a near-interface Ga dangling bond (3 × N back bonds) with SH added, SiO2 on polar Al0.25Ga0.75N faces (in the Al0.25Ga0.75N layer, 0.6 Å from its metal-polar (0001) boundary with SiO2 (interface 1)) was studied in HISS (remark: one site in one model; a lower structure may be missing; the passivant also bonds to other atoms; the passivant doesn't stay bonded at the defect; the defect moves or rebonds away from this site; a nearby site is lower; a lower state of another sort isn't counted; its depth differs with its charge; the same calculation in HSE06 missed its lab check), where its (+1/0) charge transition level above the VBM of Al0.25Ga0.75N equals 1.64 eV.
Within TASK, interstitial H near the Si3N4/Al0.25Ga0.75N interfaces on both polar faces (2.0 Å into the amorphous Si3N4 from interface 2, the N face, (000-1), of Al0.25Ga0.75N against Si3N4, bonded to 1 N at charge +1, bonded to 1 N at charge -1) (remark: one site in one model; a metastable level in HSE06; the defect moves or rebonds away from this site; the H stays a proton, with its electrons on the stack's own atoms; the same calculation in HSE06 missed its lab check) is found to have a (+1/0) charge transition level above the VBM of Al0.25Ga0.75N of 3.45 eV.
Within HISS, a complex of one oxygen vacancy and 2 hydrogen atoms near the interface of Al2O3 on Al0.25Ga0.75N(0001) (0.8 Å into amorphous Al2O3 from interface 1 (Ga face, (0001), of Al0.25Ga0.75N)) (remark: one site in one model; the same calculation in HSE06 missed its lab check) is found to have a (+2/0) charge transition level above the VBM of Al0.25Ga0.75N of 2.88 eV.